Computed values

compound & space group & case & functional & remark & result \\
\hline
MeOH adsorbed on bare MgO(100) & - & coverage 0.71 per nm², intact & HSE06-D3//r2SCAN+rVV10 & - & adsorption energy (negative if bound) -0.76 eV \\
aqueous reaction Si(NH₂)₂(OH)-NHSiH₃ + H₃PO₄ + H₃O⁺ (Si–N cleavage, silicon nitride cluster model) & - & microsolvated by 3 additional H2O, c(preassociated etchant) = 1 mol/L, associative path & r2SCAN-D4/SMD//B3LYP-D4 & this method missed its lab check; the change with temperature is unreliable; probably overstates the barrier, as another protonated group would leave first; ωB97M-V's Si-N barriers are far below those from measured etch rates & log10 of the Eyring rate per bond in s⁻¹ (80 °C, 1 mol/L of preassociated etchant) 5.7; log10 of the Eyring rate per bond in s⁻¹ (160 °C, 1 mol/L of preassociated etchant) 7.3 \\
a-InGaZnO₄ & - & O atom (bonded to 2 In, 1 Ga and 1 Zn; 3.10 Å from the defect) at interstitial H (charge -1; as H on metal; nearest metals In at 1.8 Å, In at 2.0 Å, Ga at 3.0 Å, Ga at 3.0 Å and In at 3.1 Å) & r2SCAN & not checked against measurements; a learned potential made the glass; usually not the lowest form at this charge; includes a lasting rearrangement of the glass; without the cell's charged background, about 0.2 eV higher per unit of positive charge; with the core hole its sign may differ & initial-state O 1s binding-energy shift (relative to its element's mean in the defect-free film) 0.30 eV; initial-state O 1s binding-energy shift (relative to the same atom without the defect) 0.14 eV \\
Pca2₁ ZrO₂ with Y on 6.25% and Nb on 6.25% of the cation sites & - & (001) layer biaxially strained by +2%, one Zr₂₈Y₂Nb₂O₆₄ quasirandom cell, no configurational averaging & r2SCAN & not checked against measurements & mean static permittivity (at fixed strain) 30.4; static permittivity normal to the film (at fixed strain) 33.0; mean optical permittivity 5.03; static permittivity along the long axis a (at fixed strain) 22.6; static permittivity along b (at fixed strain) 35.5; static permittivity along the polar axis c (at fixed strain) 33.0 \\
a-SiO₂ (4.1 OH/nm²) & - & band of the Si-O stretch of OH bonded to Hf and Si (one mode per cell) at the reacting site before the step O-H* + O-HfCl3* → (O)2HfCl2* + HCl (earlier: HfCl4 binds at O-H and loses Cl as HCl), simulation cell of 1.5 nm² & rev-vdW-DF2 & not checked against measurements; one small patch, and a learned potential made the glass & infrared intensity (per cell, field normal to the surface) 15 km/mol \\
amorphous indium-zinc oxide (1:3 In:Zn) & - & Zn atom (neighbours O at 1.95, 1.98 and 2.01 Å; nearest metal Zn at 2.88 Å; 1.91 Å from the defect) with the most spin in its sphere at an O vacancy (charge +1; the missing O was bonded to 4 Zn; nearest metals Zn at 1.9 Å, Zn at 2.1 Å, Zn at 2.3 Å, Zn at 2.4 Å and Zn at 3.4 Å) & r2SCAN & a learned potential made the glass; the structure isn't a minimum in HSE06; it may ionize in a larger cell; this form is never the stable one in HSE06 & net s spin on the atom (in its PAW sphere) 0.058 electrons; net p spin on the atom (in its PAW sphere) 0.048 electrons; net d spin on the atom (in its PAW sphere) -0.003 electrons \\
isolated system of one neutral chromium atom and one neutral tin atom & - & lowest state found, E(AB) − E(A) − E(B) & scalar-relativistic CCSD(T) & not checked against measurements & interaction energy (0.7 Å apart) 606.1 eV; interaction energy (0.8 Å apart) 370.9 eV; interaction energy (0.9 Å apart) 240.1 eV; interaction energy (1 Å apart) 160.4 eV; interaction energy (1.1 Å apart) 106.9 eV; interaction energy (1.2 Å apart) 71.16 eV \\
a-In–Ga–Zn–O with cation ratio In:Ga:Zn = 1:3:6 & - & O atom (bonded to 3 Ga; 3.25 Å from the defect) at an O vacancy (charge +2; the missing O was bonded to 1 Ga and 3 Zn; nearest metals Zn at 2.2 Å, Ga at 2.5 Å, Zn at 2.6 Å, Zn at 2.7 Å and Zn at 3.4 Å) & r2SCAN & not checked against measurements; a learned potential made the glass; without the cell's charged background, about 0.2 eV higher per unit of positive charge; with the core hole its sign may differ & initial-state O 1s binding-energy shift (relative to its element's mean in the defect-free film) 0.92 eV; initial-state O 1s binding-energy shift (relative to the same atom without the defect) 0.16 eV \\
sinoite (Si₂N₂O) & - & V_O-V_Si, charge 0, spin 1, about C1 symmetry, nucleus: Si with 1 O at 1.64 Å and 3 N at 1.71 to 1.74 Å, 4.55 Å from the atom with the most spin & HSE06 & the ground state is unsure; the isotropic part lacks core polarization & principal ²⁹Si hyperfine value (smallest in size) 7.31 MHz; principal ²⁹Si hyperfine value (middle in size) 9.98 MHz; principal ²⁹Si hyperfine value (largest in size) 10.5 MHz \\
anatase TiO2 with 1 Al for Ti and 1 V for Ti in 16 formula units & - & lowest arrangement found, stress-free, space group P1, the ideal anatase cell's axes a ≤ b, single domain at 0 K and fixed strain & PBEsol & the same calculation in r2SCAN+rVV10 missed its lab check; the cell is polar, so this may be a frozen ferroelectric's response & mean static permittivity 45.9; static permittivity along a 53.6; static permittivity along b 52.7; static permittivity along c 31.4 \\
V_O defect in the interface region of a-HfO₂ on a-InGaZnO₄ & - & 0.5 Å into the amorphous InGaZnO4 from interface 2, total charge +2, reaction: H in the O vacancy + H on a nearby anion → the vacancy + H2 & r2SCAN + harmonic transition-state theory & one path at one site in one model; only H's modes are counted; no tunnelling; not checked against measurements & kinetic isotope effect on the reverse rate, hydrogen over deuterium (at 125 °C) 2.1; kinetic isotope effect on the reverse rate, hydrogen over deuterium (at 400 °C) 1.9 \\
the aqueous cleavage of the Si-O bond of Si(OH)2-O in the ring Si(OH)2O(SiH2O) (a cluster model of strained SiO2) by water (helped by H3PO4) & - & 3 further explicit waters, etchant at 1 mol/L, associative path & PBE0-D3(BJ)/SMD//B3LYP-D4 & this method missed its lab check; in ωB97M-V/SMD it lies below a neighboring minimum, so is no barrier from that side & Gibbs energy of the second transition state relative to the separated reactants (Si-O breaks and 3 H transfers, 25 °C) 11.5 kJ/mol \\
amorphous HfO₂ sandwiched between TiN(001) electrodes with 5.2 additional O atoms/nm² & - & O atom (bonded to 1 Al at 1.76 Å and 2 Hf at 2.03 to 2.08 Å; bonded to the added Al; 4.0 Å into the amorphous HfO2 from the electrode's outer plane) at Al on Hf's site (3.1 Å into the amorphous HfO2 from the electrode's outer plane) in a stack & LAK ΔSCF on r2SCAN geometries & atoms' shifts narrowly missed their lab check; one small model of the interface; the stack has a lower, rebuilt form; includes a wider rearrangement of the stack; the shift's zero is unsure by a few tenths of an eV & core-level O 1s binding-energy shift (relative to the mean line 3 to 5.5 Å from the metal in the amorphous HfO2 without the defect) -0.37 eV \\
isolated system of one neutral selenium atom and one neutral cadmium atom & - & lowest state found, E(AB) − E(A) − E(B) & scalar-relativistic CCSD(T) & not checked against measurements & interaction energy (1.4 Å apart) 29.12 eV; interaction energy (1.5 Å apart) 18.49 eV; interaction energy (1.6 Å apart) 11.48 eV; interaction energy (1.8 Å apart) 3.776 eV; interaction energy (2 Å apart) 0.558 eV; interaction energy (2.2 Å apart) -0.566 eV \\
wurtzite AlP, 180° domain wall, (112̄0) wall plane & - & armchair inversion domain boundary, -3% biaxial strain perpendicular to the c axis & LDA on r2SCAN+rVV10 geometries & not checked against measurements & wall energy 299 mJ/m²; barrier for the whole wall to move one step 282.1 mJ/m² \\
h-BN & P63/mmc & interstitial Mn & r2SCAN+rVV10 & a lower state may be missing & local moment on the Mn atom (charge 0, in its PAW sphere) 3.07 μB; local moment on the Mn atom (charge -1, in its PAW sphere) 2.56 μB \\
N in place of one Mo atom in the top plane of the stepped Mo(321) surface & - & N relaxes off the site & r2SCAN+rVV10 on rescaled rev-vdW-DF2 geometries & the same calculation in rev-vdW-DF2 missed its lab check on pure metals; metastable, as the impurity lies lower away from the site & substitution energy (N taken from gaseous NH3 minus 3/2 H2, Mo returned to solid Mo) -0.37 eV; segregation energy (from the like site 4.0 Å deep, negative if this site is favored) -2.97 eV \\
(001) CuCl₂ & - & reaction Cu* + 2 Cl* + 2 NH3(g) → Cu vacancy + CuCl2(NH3)2(g) at a top Cu atom (originally bonded to 4 Cl), cell area 1.67 nm² & r2SCAN+rVV10 & not checked against measurements; a lower magnetic state may exist & overall reaction energy per atom removed 1.17 eV \\
a free-standing (111) film of 3 cation layers cut from monoclinic (P21/c) HfO2 & - & in-plane lattice relaxed, with areas as cut, bare & r2SCAN+rVV10 & not checked against measurements & effective coordination number in cation layer 1 (counted from the surface, mean of both faces) 5.6; effective coordination number in cation layer 2 (counted from the surface, mean of both faces) 6.6 \\
reaction AlCpI* → Al(Cp)* + I* on Al-terminated Al3Ta(110) & - & - & r2SCAN+rVV10//rev-vdW-DF2 & this method puts whole depositions too far uphill & reaction energy (each species adsorbed separately) 0.28 eV \\
Re adatom on free-standing DV-graphene & - & - & HSE06+rVV10 on r2SCAN+rVV10 geometries & not checked against measurements; leaving the opening costs more & barrier to pass through the sheet from where it lands 1.48 eV \\
clean Si(001)-(2×1) surface & - & band of the bend of SiH bonded to three Si (2 modes per cell) at the reacting site after the step Ge2H6(g) → Ge2H5* + H* (at neighbouring atoms of two dimers in one row (bare Si and bare Si)), simulation cell of 2.4 nm² & rev-vdW-DF2 & the product may have lower forms & harmonic wavenumber (intensity-weighted mean) 600 cm-1 \\
Ru(0001) (clean surface) & - & bis(acetylacetonato)dicarbonylruthenium adsorbed on a full inhibitor layer of (dimethylamino)trimethylsilane (bound by SiMe3(NMe2) → SiC5H14N* + ½ H2; 1.9 per nm²), in-plane cell area 1.57 nm², pressure of the gas 10 Pa & transition-state theory on rev-vdW-DF2//r2SCAN+rVV10 & not checked against measurements; the inhibitors move aside, over an unknown barrier; with estimated vibrations & log10 of the equilibrium fractional coverage by the intact molecule, ignoring reactions (250 °C) -7.3 \\
reaction Si(CH₃)₃(OSiF₃) + HF → Si(OH)(CH₃)₃ + SiF₄ in aqueous solution & - & 1 M undissociated species in pure water, implicit solvent only & r2SCAN-D4/SMD//B3LYP-D4 & checked against only a few measurements; the continuum hydrates HF too weakly & Gibbs energy of reaction at 25 °C -3.7 kJ/mol \\
amorphous TiO2 with 4.1 OH per nm² & - & reaction [C6H5N]H* + Ru(EtCp)2 → [C6H5N]Ru(EtCp)* + EtCpH (Ru(EtCp)2 = bis(ethylcyclopentadienyl)ruthenium) at a full inhibitor layer of aniline (bound by aniline + OH* → C6H6N* + H2O; 2.7 per nm²), 1.46 nm² cell & rev-vdW-DF2//r2SCAN+rVV10 & not checked against measurements; one patch of a glass that a learned potential made; the separated products may be too high & reaction energy (from the separated reactants to the separated products) 1.37 eV \\
gaseous ScHEt2 & - & name: diethylhydridoscandium & ωB97M-V without VV10//ωB97X-D3(BJ) & - & dipole moment 2.40 D \\
water molecule taken up intact or as two OH groups by an amorphous oxide of indium, gallium and zinc in the atomic ratio 2:1:1 & - & at a site beside a void where it rests at charge 0 as two hydroxyls, with O bonded to Zn at 1.97 Å, Zn at 2.04 Å, Ga at 2.08 Å, and O bonded to Zn at 2.01 Å, In at 2.23 Å, In at 2.35 Å & DD-PBE0 & a learned potential made the glass; not checked against measurements, and a related check on crystals missed; one site in one model; includes a lasting rearrangement of the glass & energy as two hydroxyls less that as the whole molecule -1.10 eV \\
wurtzite AlN with Zn on 6.25% of the cation sites and compensating vacancies on 2.08% of the N sites & - & cell and ions relaxed to zero stress, single Al₄₅Zn₃N₄₇ SQS cell & r2SCAN+rVV10 & - & density 3.397 g/cm³; effective polar phonon frequency (perpendicular to c) 659 cm-1; effective polar phonon frequency (along c) 597 cm-1 \\
W on Al's site in a stack of amorphous Al2O3 between W(110) electrodes with 6.2 more O per nm² & - & 2.4 Å from the electrode surface plane at interface 1, coordinated by 4 O, 8.8×10¹³ cm⁻² & LAK & one site in one model; includes another atom's leaving its site & number of Bader electrons that the electrode gains from the defect 0.39; Bader charge of the W atom 1.99 e \\
the gas-phase reaction Pd(allyl)(hfac) → Pd(allyl) + hfac & - & hfac: hexafluoroacetylacetonato & a collision-limit estimate on CCSD(T)//PBE0-D3(BJ) & not checked against measurements & log10 of an upper bound on the high-pressure rate constant in s⁻¹ (200 °C) -27.0; log10 of an upper bound on the high-pressure rate constant in s⁻¹ (300 °C) -18.5; log10 of an upper bound on the high-pressure rate constant in s⁻¹ (400 °C) -12.5 \\
oxygen vacancy in amorphous In–Ga–Zn–O (In:Ga:Zn = 1:4:1) & - & averaged over all O with 2 In and 1 Ga nearest neighbours & r2SCAN & a learned potential made the glass; not checked against measurements & energy relative to the average O site (charge +2) 0.00 eV \\
(100)-oriented Si₀.₅Ge₀.₅ in the 2×1 dimer reconstruction with one chemisorbed H at every dimer atom & - & Cl atom (bonded to Zr; one of 4 alike) of intact adsorbed ZrCl4, θ = 0.82 nm⁻² & PBEsol ΔSCF on r2SCAN+rVV10 geometries & its lab check passed, but had no case like this; one random arrangement of the alloy & core-level Cl 2p3/2 binding energy (from the vacuum level of the adsorbate-free surface, calibrated to one measured line) 204.17 eV \\